Simulation summary

Within PBE+D3(BJ), tellurium dioxide in P212121 (remark: doubtful: it includes the strain energy of another functional's geometry) is found to have a ΔE relative to P41212 of 10.70 meV/atom.
Within PET-OMat-S (machine-learned potential), alpha-NaFeO2 in R-3m (remark: not the ground state) is found to have a ΔE relative to P41212 of -55.74 meV/atom.
SiO2 in P6222 was studied in r2SCAN+D4, where its ΔE relative to P41212 equals -2.54 meV/atom.
Within PET-OMat-S (machine-learned potential), tin(II) fluoride in P41212 (initialized in the P212121 phase) is found to have a ΔE relative to P41212 of 0.00 meV/atom.